Relaxed structures from a DFT study of an N vacancy near the interface of Si3N4 on Si(111)

They can include metastable forms and reference structures, such as a clean host or a free molecule. Learned potentials proposed many of the starting structures, and made any amorphous part.

A periodic cell (H25N82Si172, charge +1), relaxed in HSE06:
279
Lattice="11.5491 0 0 0 13.3358 0 -0.9832 0.6514 26.3475" pbc="T T T"
Si 1.62 3.384 0.496
Si 7.449 6.492 0.451
Si 11.16 6.676 0.48
Si 3.633 6.923 0.571
Si 3.499 0.177 0.748
Si 11.224 0.303 0.724
Si 5.292 3.597 0.695
Si 1.796 10.176 0.669
Si 5.707 10.201 0.7
Si 9.332 10.225 0.927
Si 9.368 3.372 0.97
Si 7.487 0.174 1.136
Si 1.659 5.683 1.189
Si 11.327 8.99 1.269
Si 7.485 8.841 1.385
Si 5.456 5.755 1.527
Si 3.7 9.098 1.46
Si 1.579 12.393 1.485
Si 5.467 12.395 1.544
Si 3.497 2.374 1.554
Si 7.276 2.472 1.585
Si 9.338 5.649 1.585
Si 11.336 2.4 1.713
Si 9.43 12.415 1.793
Si 1.667 5.687 3.671
Si 11.318 9.009 3.721
Si 7.441 8.977 3.788
Si 3.632 9.052 3.82
Si 3.55 2.385 3.904
Si 7.382 2.418 3.929
Si 5.506 5.746 3.89
Si 9.343 5.705 3.926
Si 1.624 12.396 3.859
Si 5.474 12.404 3.885
Si 11.297 2.378 4.023
Si 9.416 12.388 4.076
Si 1.686 7.902 4.538
Si 3.559 4.614 4.632
Si 11.307 4.625 4.65
Si 9.387 7.944 4.616
Si 7.411 11.245 4.596
Si 3.56 11.27 4.615
Si 1.662 1.255 4.741
Si 5.477 1.285 4.7
Si 9.318 1.302 4.744
Si 7.406 4.621 4.711
Si 5.517 7.953 4.681
Si 11.323 11.207 4.68
Si 1.673 7.906 6.933
Si 3.565 4.594 7.022
Si 11.265 4.605 7.017
Si 9.354 7.938 6.981
Si 5.496 7.958 7.036
Si -0.253 11.268 7.02
Si 3.572 11.277 6.961
Si 7.392 11.276 6.973
Si 1.656 1.269 7.087
Si 5.494 1.286 7.054
Si 9.313 1.282 7.094
Si 7.414 4.615 7.056
Si 1.669 10.141 7.717
Si 9.331 10.173 7.707
Si 1.623 3.507 7.845
Si -0.264 6.824 7.752
Si 3.583 6.804 7.8
Si 7.412 6.839 7.799
Si 5.477 10.189 7.809
Si -0.288 13.509 7.836
Si 3.589 13.473 7.801
Si 5.505 3.506 7.867
Si 9.324 3.497 7.864
Si 7.382 13.485 7.869
Si 1.662 10.176 10.04
Si 9.324 10.178 10.031
Si -0.277 6.815 10.099
Si 3.597 13.472 10.138
Si 1.591 3.515 10.221
Si 9.286 3.476 10.243
Si 3.594 6.778 10.169
Si 7.381 6.831 10.151
Si 5.466 10.197 10.179
Si -0.294 13.545 10.207
Si 5.53 3.5 10.26
Si 7.366 13.478 10.267
Si -0.282 9.072 10.71
Si 3.557 2.369 10.839
Si 3.53 9.018 10.833
Si 7.42 9.071 10.842
Si 9.313 5.734 10.883
Si 1.659 12.395 10.87
Si 9.339 12.36 10.89
Si 1.636 5.753 10.987
Si -0.345 2.437 11.106
Si 5.513 5.713 11.114
Si 5.434 12.378 11.134
Si 7.399 2.331 11.192
Si -0.305 9.067 12.998
Si 3.518 2.381 13.138
Si 3.453 9.037 13.144
Si 9.305 5.804 13.209
Si 7.374 9.089 13.162
Si 9.353 12.314 13.216
Si 1.638 12.44 13.206
Si 1.702 5.812 13.366
Si -0.401 2.553 13.537
Si 5.555 5.718 13.567
Si 5.35 12.367 13.585
Si 7.407 2.27 13.695
Si 9.34 8.048 13.894
Si -0.218 11.229 13.893
Si 1.557 1.365 13.99
Si 5.418 8.085 13.988
Si 7.397 11.263 14.027
Si 3.551 4.519 14.084
Si 1.503 8.055 14.066
Si -0.308 5.016 14.208
Si 3.369 11.119 14.161
Si 7.602 4.601 14.341
Si 9.481 0.997 14.357
Si 5.205 1.288 14.386
H 7.572 11.103 15.513
N 9.681 8.214 15.609
N 5.415 8.717 15.599
N 0.176 11.18 15.618
N 1.708 1.525 15.724
N 3.336 3.988 15.722
N -0.583 5.834 15.838
N 1.048 8.389 15.802
N 3.024 10.449 15.802
N 9.803 13.461 15.9
H 7.083 1.592 15.956
H 9.399 9.114 15.985
N 4.573 1.446 16.081
N 8.09 4.655 16.063
H 6.245 8.488 16.137
Si 3.065 2.331 16.272
Si -0.426 7.592 16.32
Si 1.361 10.072 16.316
H 1.385 0.789 16.367
H -0.305 3.073 16.61
Si 4.384 9.647 16.605
Si 9.738 4.94 16.697
Si -0.534 12.337 16.679
N 7.123 1.866 16.934
N 10.317 3.325 16.93
Si 7.281 3.635 17.211
Si 3.938 4.323 17.288
Si 8.763 13.149 17.281
Si 5.445 2.023 17.473
N 5.587 3.825 17.451
H 3.345 7.735 17.471
H 3.552 12.529 17.548
H 2.328 5.902 17.563
H 8.224 7.859 17.557
N 5.368 10.654 17.586
N 0.721 13.043 17.689
N 3.74 8.607 17.795
N 9.827 11.796 17.752
N 3.113 2.891 17.915
Si 6.834 11.555 17.931
N 1.036 10.371 18.013
N 3.162 5.619 18.063
N -0.673 8.117 18.061
H 0.329 0.481 18.22
N 9.557 5.767 18.193
Si 9.731 2.585 18.349
Si 9.308 7.409 18.422
N 3.274 12.158 18.448
N 9.418 0.917 18.471
N 8.234 3.488 18.646
N 7.926 10.324 18.57
Si 1.617 11.911 18.676
H 9.98 5.314 18.996
Si 0.128 9.322 19.043
N 4.981 1.625 19.138
Si 4.59 11.26 19.087
H 0.144 3.469 19.239
Si 9.315 11.156 19.203
N 5.981 12.283 19.244
Si 4.494 8.458 19.308
N 6.17 8.101 19.366
H 7.322 1.034 19.467
Si 3.592 2.63 19.536
N -0.557 2.798 19.525
Si 7.389 9.229 19.691
Si 3.135 5.664 19.785
Si 8.671 0.618 19.972
H 1.453 1.891 19.974
N 8.508 7.742 20.014
N 10.396 10.098 20.054
Si 5.62 13.694 20.098
Si 7.821 4.148 20.155
N 6.613 5.39 20.198
N 3.738 7.217 20.164
N 4.256 9.92 20.223
N 4.04 4.214 20.277
N 1.238 9.023 20.351
N 1.538 11.965 20.405
N 8.618 12.286 20.353
N 2.302 2.036 20.514
N 1.578 6.136 20.547
Si 6.858 6.989 20.46
H 9.106 7.846 20.84
N 9.313 4.515 20.91
Si 2.233 7.729 20.86
Si 10.373 3.115 21.09
N 9.144 1.794 21.157
N 6.795 3.256 21.23
Si 5.524 4.416 21.206
N 7.239 9.91 21.223
N 4.428 12.913 21.158
Si 1.397 10.506 21.369
N 6.57 0.687 21.532
Si 2.811 12.531 21.548
Si 7.8 11.498 21.74
N 0.39 3.913 21.815
Si 10.268 10.056 21.819
Si 0.726 5.572 21.925
Si 7.607 1.965 21.979
Si 3.826 9.704 21.995
N 6.551 7.325 22.132
Si 2.034 1.978 22.226
N 2.789 10.975 22.303
N 2.766 8.32 22.385
Si 9.456 5.042 22.503
N -0.79 6.18 22.548
Si 6.63 8.951 22.546
N 0.202 10.42 22.535
Si 5.513 13.118 22.501
N 9.173 11.125 22.626
N 2.464 13.696 22.701
N 9.652 8.662 22.777
N 5.215 4.975 22.856
N 5.118 9.561 23.044
N 6.574 11.895 22.977
H 2.685 5.534 23.088
N 0.579 1.893 23.199
N 3.321 2.702 23.242
N 9.952 3.551 23.316
N 8.094 5.51 23.312
N 1.763 5.92 23.276
Si 6.487 6.093 23.391
Si 0.107 3.509 23.496
N 7.809 1.888 23.668
Si 10.53 7.453 23.678
Si 2.028 7.574 23.78
Si 8.941 9.882 23.81
N 4.97 13.886 23.944
Si 3.313 1.069 23.99
Si 4.399 3.844 23.995
N 0.467 8.198 24.147
N 7.313 9.519 24.074
Si 5.985 10.659 24.055
Si 0.226 9.932 24.195
Si 6.349 1.493 24.542
Si 9.135 2.647 24.564
Si 0.587 1.694 24.905
N 5.59 2.949 24.86
N 10.204 10.132 24.926
Si 8.387 5.696 25
H 3.935 8.032 24.994
H 2.039 11.209 24.984
N 6.763 6.437 25.146
N 9.715 6.86 25.142
N 0.622 3.483 25.16
H 6.266 3.615 25.228
N 3.006 7.671 25.181
H 4.961 12.244 25.197
N 10.353 1.458 25.343
H 3.426 5.587 25.31
N 1.152 10.827 25.284
H 10.155 11.059 25.328
N 2.174 0.978 25.354
N 3.908 4.7 25.382
N 5.097 11.248 25.365
N 8.588 4.025 25.566
H 7.643 13.282 25.599
N 7.042 0.72 25.846
H 8.166 11.253 25.832

A periodic cell (H25N82Si172, net moment 1 μB), relaxed in HSE06:
279
Lattice="11.5491 0 0 0 13.3358 0 -0.9832 0.6514 26.3475" pbc="T T T"
Si 1.621 3.388 0.482
Si 7.45 6.496 0.451
Si 11.158 6.676 0.476
Si 3.631 6.92 0.568
Si 11.235 0.309 0.721
Si 5.292 3.597 0.698
Si 1.801 10.175 0.665
Si 5.71 10.208 0.705
Si 3.502 0.183 0.751
Si 9.336 10.231 0.927
Si 9.362 3.379 0.987
Si 7.496 0.181 1.139
Si 1.658 5.684 1.187
Si 11.33 8.993 1.263
Si 7.488 8.846 1.386
Si 5.457 5.757 1.526
Si 3.704 9.098 1.456
Si 1.584 12.395 1.484
Si 5.473 12.403 1.544
Si 3.494 2.38 1.557
Si 7.273 2.475 1.597
Si 9.337 5.656 1.592
Si 11.339 2.407 1.711
Si 9.44 12.421 1.794
Si 1.67 5.694 3.669
Si 11.323 9.016 3.717
Si 7.446 8.985 3.788
Si 3.638 9.057 3.816
Si 3.553 2.392 3.905
Si 7.384 2.423 3.937
Si 9.347 5.716 3.929
Si 5.51 5.752 3.889
Si 1.629 12.401 3.858
Si 5.48 12.413 3.885
Si 11.303 2.385 4.021
Si 9.424 12.395 4.076
Si 1.69 7.91 4.538
Si 3.562 4.622 4.633
Si 11.311 4.633 4.649
Si 9.393 7.954 4.619
Si 3.567 11.276 4.614
Si 7.417 11.252 4.597
Si 1.666 1.261 4.742
Si 5.48 1.292 4.705
Si 9.326 1.309 4.746
Si 7.411 4.629 4.713
Si 5.522 7.959 4.68
Si 11.33 11.213 4.682
Si 1.68 7.917 6.934
Si 3.571 4.605 7.022
Si 11.271 4.616 7.013
Si 9.361 7.949 6.982
Si 5.502 7.965 7.033
Si -0.244 11.276 7.022
Si 3.579 11.284 6.959
Si 7.399 11.283 6.973
Si 1.662 1.278 7.087
Si 5.499 1.295 7.058
Si 9.322 1.29 7.095
Si 7.422 4.625 7.056
Si 1.677 10.152 7.725
Si 9.339 10.183 7.712
Si 1.627 3.518 7.843
Si -0.256 6.834 7.753
Si 3.589 6.814 7.802
Si 7.42 6.85 7.799
Si 5.485 10.195 7.808
Si -0.279 13.518 7.842
Si 3.594 13.481 7.803
Si 5.512 3.517 7.866
Si 9.334 3.507 7.864
Si 7.39 13.493 7.868
Si 1.672 10.191 10.05
Si 9.333 10.189 10.035
Si -0.268 6.826 10.099
Si 7.39 6.842 10.15
Si 3.604 13.483 10.137
Si 1.596 3.528 10.217
Si 9.3 3.487 10.241
Si 3.602 6.789 10.17
Si 5.475 10.203 10.176
Si -0.282 13.556 10.213
Si 5.539 3.515 10.255
Si 7.376 13.488 10.264
Si -0.273 9.083 10.714
Si 3.563 2.385 10.827
Si 3.539 9.028 10.84
Si 7.429 9.081 10.848
Si 9.323 5.746 10.883
Si 1.671 12.41 10.888
Si 9.349 12.372 10.894
Si 1.643 5.765 10.989
Si -0.334 2.446 11.114
Si 5.523 5.728 11.115
Si 5.443 12.383 11.126
Si 7.411 2.344 11.181
Si -0.293 9.079 13.002
Si 3.52 2.41 13.12
Si 9.31 5.809 13.207
Si 3.462 9.047 13.153
Si 7.384 9.1 13.169
Si 9.369 12.329 13.221
Si 1.655 12.468 13.228
Si 1.712 5.818 13.367
Si -0.387 2.566 13.549
Si 5.568 5.733 13.562
Si 5.361 12.373 13.569
Si 7.413 2.289 13.67
Si 9.351 8.054 13.894
Si -0.2 11.242 13.896
Si 1.582 1.401 14.017
Si 5.427 8.094 13.995
Si 7.409 11.279 14.021
Si 3.572 4.541 14.085
Si 1.51 8.059 14.069
Si -0.301 5.025 14.208
Si 3.381 11.127 14.171
Si 5.203 1.298 14.333
Si 7.603 4.619 14.349
Si 9.492 1.012 14.361
H 7.575 11.129 15.508
N 9.691 8.219 15.607
N 5.425 8.717 15.608
N 0.197 11.183 15.619
N 1.748 1.592 15.74
N 3.376 4.018 15.707
N -0.584 5.836 15.831
N 1.05 8.395 15.799
N 3.04 10.451 15.812
H 7.089 1.857 15.873
N 9.828 13.449 15.892
N 4.565 1.421 16.008
N 8.074 4.686 16.042
H 9.405 9.115 15.988
H 6.21 8.406 16.172
Si 3.132 2.392 16.295
Si -0.42 7.588 16.321
Si 1.374 10.07 16.32
H 1.444 0.842 16.368
Si 4.393 9.637 16.622
H -0.317 3.106 16.654
Si 9.694 4.947 16.661
Si -0.5 12.343 16.682
N 7.05 2.046 16.872
N 10.266 3.325 16.866
Si 7.089 3.793 17.247
Si 3.994 4.434 17.279
Si 8.794 13.116 17.27
Si 5.591 1.252 17.408
N 5.615 4.47 17.471
H 3.325 7.712 17.503
H 8.223 7.875 17.554
N 5.369 10.652 17.613
H 3.574 12.452 17.557
H 2.061 5.593 17.664
N 0.752 13.043 17.695
N 3.747 8.588 17.801
N 9.861 11.794 17.758
N 3.14 2.961 17.906
N 2.997 5.633 18.047
N 1.044 10.372 18.019
Si 6.817 11.591 17.953
N -0.672 8.12 18.062
H 0.387 0.51 18.201
N 9.555 5.774 18.169
Si 9.63 2.617 18.282
N 9.366 0.937 18.434
Si 9.304 7.411 18.415
N 3.293 12.136 18.478
N 8.165 3.53 18.63
N 7.931 10.34 18.569
Si 1.632 11.907 18.69
H 9.994 5.313 18.957
Si 0.133 9.318 19.045
N 5.001 1.56 19.091
H 0.115 3.455 19.118
Si 4.598 11.223 19.126
Si 9.322 11.158 19.203
Si 4.492 8.432 19.315
N -0.612 2.826 19.431
N 6.173 8.113 19.377
N 6.005 12.211 19.356
H 7.303 1.019 19.478
Si 3.655 2.643 19.477
Si 7.392 9.243 19.69
Si 3.105 5.644 19.756
Si 8.667 0.627 19.955
H 1.523 1.868 19.951
N 8.511 7.75 20.013
Si 7.791 4.159 20.15
N 10.402 10.099 20.058
Si 5.609 13.667 20.13
N 3.74 7.186 20.163
N 4.242 9.887 20.249
N 4.04 4.217 20.285
N 6.614 5.411 20.26
N 1.241 9.016 20.356
N 1.544 11.96 20.42
N 8.642 12.299 20.354
N 2.362 2.033 20.5
N 1.559 6.139 20.547
Si 6.861 7.006 20.473
H 9.116 7.849 20.832
N 9.289 4.517 20.911
Si 2.239 7.715 20.855
Si 10.367 3.142 20.998
N 9.147 1.812 21.135
N 6.775 3.255 21.232
Si 5.51 4.428 21.214
N 7.246 9.919 21.229
N 4.426 12.904 21.201
Si 1.397 10.495 21.373
N 6.572 0.689 21.55
Si 2.811 12.516 21.573
Si 7.801 11.512 21.735
N 0.339 3.916 21.777
Si 10.264 10.06 21.819
Si 0.695 5.574 21.905
Si 7.609 1.979 21.973
Si 3.821 9.685 22.012
N 6.553 7.344 22.147
Si 2.069 1.969 22.208
N 2.781 10.957 22.322
N 2.767 8.296 22.39
Si 9.446 5.031 22.507
N -0.813 6.188 22.536
N 0.199 10.416 22.538
Si 5.52 13.122 22.527
Si 6.633 8.966 22.553
N 9.174 11.136 22.627
N 2.468 13.689 22.72
N 9.647 8.671 22.785
N 5.208 4.985 22.871
N 6.584 11.9 22.994
H 2.649 5.503 23.079
N 5.118 9.568 23.06
N 0.606 1.911 23.185
N 3.339 2.698 23.245
N 8.084 5.507 23.318
N 1.73 5.896 23.272
N 9.951 3.587 23.371
Si 6.482 6.103 23.39
Si 0.1 3.515 23.474
N 7.819 1.9 23.667
Si 10.518 7.452 23.673
Si 2.013 7.551 23.774
Si 8.941 9.896 23.812
Si 3.321 1.074 24
Si 4.407 3.849 23.999
N 4.979 13.89 23.97
N 0.458 8.19 24.149
N 7.316 9.529 24.087
Si 5.988 10.665 24.065
Si 0.225 9.925 24.194
Si 6.362 1.508 24.545
Si 9.135 2.661 24.578
Si 0.602 1.712 24.892
N 5.602 2.962 24.871
N 10.206 10.141 24.931
Si 8.379 5.694 25.001
H 3.927 7.996 24.981
H 2.047 11.189 24.979
N 0.634 3.491 25.148
N 9.709 6.858 25.144
H 6.282 3.63 25.226
N 6.76 6.444 25.152
N 2.994 7.651 25.177
H 4.967 12.255 25.205
N 10.365 1.468 25.345
H 3.416 5.58 25.314
N 1.159 10.817 25.282
H 10.166 11.074 25.322
N 2.179 0.987 25.36
N 3.902 4.695 25.389
N 5.101 11.258 25.375
N 8.565 4.029 25.587
H 7.661 13.303 25.601
H 8.168 11.265 25.835
N 7.064 0.743 25.852

A periodic cell (H25N82Si172, charge -1), relaxed in HSE06:
279
Lattice="11.5491 0 0 0 13.3358 0 -0.9832 0.6514 26.3475" pbc="T T T"
Si 1.62 3.375 0.469
Si 7.453 6.489 0.453
Si 11.155 6.653 0.481
Si 3.628 6.896 0.594
Si 3.501 0.175 0.747
Si 11.237 0.298 0.703
Si 5.301 3.584 0.702
Si 1.802 10.155 0.678
Si 5.722 10.221 0.709
Si 9.343 10.225 0.936
Si 9.36 3.36 0.978
Si 7.492 0.167 1.107
Si 1.653 5.667 1.2
Si 11.329 8.976 1.267
Si 7.491 8.844 1.384
Si 5.465 5.744 1.538
Si 3.717 9.089 1.456
Si 1.584 12.383 1.48
Si 3.494 2.373 1.551
Si 7.278 2.456 1.592
Si 9.334 5.639 1.593
Si 5.47 12.405 1.559
Si 11.341 2.394 1.701
Si 9.438 12.421 1.783
Si 1.669 5.69 3.677
Si 11.324 9.013 3.719
Si 7.448 8.988 3.787
Si 3.644 9.057 3.817
Si 3.554 2.392 3.902
Si 7.386 2.418 3.935
Si 9.346 5.713 3.929
Si 5.514 5.75 3.897
Si 1.629 12.398 3.857
Si 5.481 12.416 3.896
Si 11.304 2.383 4.014
Si 9.422 12.4 4.067
Si 1.693 7.912 4.539
Si 3.565 4.62 4.639
Si 9.393 7.954 4.619
Si 3.567 11.275 4.62
Si 7.42 11.255 4.604
Si 1.668 1.26 4.739
Si 5.48 1.294 4.712
Si 9.328 1.31 4.749
Si 7.414 4.625 4.718
Si 11.309 4.631 4.651
Si 5.528 7.961 4.685
Si 11.324 11.213 4.682
Si 1.684 7.926 6.932
Si 3.577 4.608 7.027
Si 11.27 4.622 7.014
Si 5.508 7.974 7.037
Si 9.361 7.957 6.981
Si -0.25 11.282 7.025
Si 3.582 11.289 6.967
Si 7.404 11.294 6.983
Si 1.668 1.283 7.084
Si 5.504 1.299 7.062
Si 9.324 1.298 7.099
Si 7.425 4.63 7.062
Si -0.254 6.845 7.748
Si 1.674 10.162 7.728
Si 9.336 10.186 7.731
Si 1.627 3.525 7.838
Si 3.592 6.824 7.798
Si 7.424 6.859 7.805
Si 5.491 10.204 7.819
Si -0.274 13.526 7.84
Si 3.597 13.487 7.811
Si 5.518 3.517 7.875
Si 9.336 3.514 7.872
Si 7.395 13.504 7.886
Si -0.267 6.848 10.091
Si 1.669 10.209 10.053
Si 9.323 10.196 10.061
Si 3.613 13.494 10.148
Si 1.596 3.542 10.207
Si 9.29 3.495 10.248
Si 3.608 6.81 10.162
Si 7.396 6.861 10.156
Si 5.482 10.223 10.189
Si -0.274 13.57 10.21
Si 5.564 3.504 10.261
Si 7.385 13.52 10.287
Si -0.272 9.1 10.73
Si 3.564 2.404 10.813
Si 3.54 9.052 10.837
Si 9.332 5.759 10.875
Si 7.418 9.09 10.902
Si 1.675 12.428 10.902
Si 9.36 12.391 10.892
Si 1.646 5.784 10.968
Si -0.336 2.462 11.107
Si 5.527 5.724 11.083
Si 5.455 12.403 11.148
Si 7.43 2.36 11.261
Si -0.282 9.096 13.021
Si 3.514 2.427 13.101
Si 3.476 9.077 13.146
Si 9.329 5.839 13.196
Si 7.361 9.109 13.24
Si 9.394 12.336 13.214
Si 1.667 12.485 13.247
Si 1.718 5.846 13.338
Si -0.392 2.576 13.54
Si 5.573 5.723 13.507
Si 5.378 12.398 13.596
Si 7.41 2.301 13.834
Si 9.356 8.079 13.91
Si -0.179 11.253 13.927
Si 1.577 1.427 14.013
Si 5.389 8.043 14.011
Si 7.438 11.311 14.027
Si 3.562 4.566 14.054
Si 1.534 8.078 14.073
Si -0.283 5.044 14.196
Si 3.399 11.152 14.192
Si 5.206 1.344 14.314
Si 7.62 4.672 14.34
Si 9.52 0.994 14.397
H 7.708 11.199 15.488
N 9.713 8.226 15.62
N 0.232 11.169 15.646
N 1.685 1.659 15.748
N 3.309 4.099 15.687
N 5.132 8.365 15.668
N -0.545 5.853 15.822
N 1.081 8.393 15.807
N 3.057 10.478 15.814
N 4.483 1.507 15.937
N 9.91 13.402 15.908
N 8.071 4.899 16.031
H 9.386 9.097 16.025
H 1.508 0.842 16.34
Si 3.085 2.469 16.27
Si -0.394 7.601 16.326
H 5.619 7.745 16.308
Si 1.425 10.061 16.332
H -0.42 3.075 16.538
N 6.902 2.382 16.586
Si 9.7 5.008 16.636
Si 4.494 9.707 16.596
H 7.78 1.891 16.685
Si -0.41 12.336 16.73
N 10.187 3.348 16.795
N 5.622 10.819 17.04
Si 5.59 1.472 17.249
Si 7.044 4.013 17.188
Si 3.952 4.529 17.245
Si 8.828 12.986 17.249
H 6.125 13.441 17.224
N 5.57 4.684 17.423
H 8.22 7.849 17.566
H 3.409 7.918 17.57
H 2.002 5.659 17.693
H 3.865 12.116 17.734
N 0.884 12.993 17.73
N 9.966 11.798 17.834
N 3.184 3.013 17.887
N 3.817 8.793 17.893
Si 6.81 11.51 17.914
N 2.949 5.689 18.047
N 1.087 10.334 18.045
N -0.659 8.119 18.073
H 0.596 0.511 18.197
Si 9.575 2.652 18.228
N 9.603 5.782 18.173
N 9.192 0.989 18.313
Si 9.312 7.413 18.426
N 8.114 3.594 18.572
N 7.974 10.328 18.606
N 3.413 12.009 18.635
Si 1.736 11.828 18.736
H 10.154 5.345 18.902
N 5.128 1.642 18.974
H 0.155 3.309 19.047
Si 0.15 9.298 19.063
Si 9.352 11.158 19.246
Si 3.749 2.663 19.44
N -0.664 2.811 19.366
N 6.171 8.176 19.43
Si 4.496 8.544 19.408
N 6.053 12.211 19.353
Si 3.122 5.669 19.744
Si 7.427 9.258 19.734
Si 6.267 0.575 19.776
Si 8.552 0.64 19.863
Si 4.546 11.559 19.85
H 1.867 1.402 19.972
N 8.515 7.745 20.034
Si 7.784 4.191 20.118
N 10.413 10.065 20.089
N 3.748 7.218 20.157
N 4.061 4.24 20.27
N 6.613 5.45 20.269
N 1.238 8.964 20.393
N 8.707 12.314 20.389
N 2.48 2.027 20.485
Si 6.848 7.043 20.499
N 4.262 9.902 20.463
N 1.555 11.871 20.483
N 1.586 6.119 20.573
Si 10.342 3.128 20.935
N 9.283 4.517 20.889
Si 2.26 7.686 20.892
H 9.124 7.815 20.852
N 9.097 1.82 21.058
N 6.778 3.286 21.209
Si 5.515 4.453 21.209
N 7.258 9.93 21.275
N 4.325 12.525 21.266
Si 1.352 10.404 21.421
N 6.439 0.765 21.504
N 0.314 3.89 21.738
Si 2.712 12.384 21.742
Si 10.231 10.013 21.838
Si 7.843 11.523 21.752
Si 7.581 1.982 21.937
Si 0.681 5.544 21.892
Si 2.103 1.982 22.181
N 6.535 7.37 22.181
Si 3.781 9.641 22.167
Si 5.473 13.077 22.405
Si 9.435 5.011 22.489
N -0.825 6.172 22.52
N 2.78 8.203 22.452
N 2.646 10.839 22.503
Si 6.618 8.991 22.601
N 0.151 10.346 22.569
N 9.192 11.12 22.663
N 2.477 13.701 22.715
N 9.61 8.637 22.818
N 5.214 4.985 22.876
N 6.614 11.947 22.973
H 2.592 5.406 23.137
N 0.629 1.911 23.166
N 3.34 2.707 23.243
N 5.113 9.588 23.171
N 8.079 5.499 23.311
N 1.679 5.823 23.301
Si 0.092 3.504 23.449
N 9.943 3.578 23.367
Si 6.481 6.107 23.396
N 7.814 1.875 23.631
Si 10.498 7.416 23.679
Si 1.984 7.474 23.811
Si 8.945 9.886 23.844
N 4.963 13.855 23.885
Si 3.331 1.08 23.995
Si 4.427 3.836 23.994
N 7.319 9.565 24.128
Si 6.018 10.73 24.087
N 0.44 8.139 24.176
Si 0.219 9.875 24.219
Si 6.349 1.449 24.485
Si 9.124 2.638 24.555
Si 0.61 1.708 24.874
N 5.592 2.902 24.851
Si 8.371 5.665 24.996
H 3.894 7.969 24.989
N 10.208 10.106 24.97
H 2.062 11.104 24.988
N 0.628 3.479 25.136
H 6.276 3.547 25.244
N 6.762 6.434 25.157
N 9.705 6.818 25.155
N 2.978 7.589 25.204
H 4.982 12.316 25.232
N 10.365 1.451 25.326
H 3.493 5.593 25.315
N 1.158 10.775 25.297
H 10.181 11.047 25.341
N 2.187 0.983 25.354
N 3.936 4.684 25.39
N 5.137 11.324 25.402
N 8.546 3.998 25.577
H 7.633 13.253 25.582
N 7.03 0.695 25.814
H 8.186 11.268 25.846
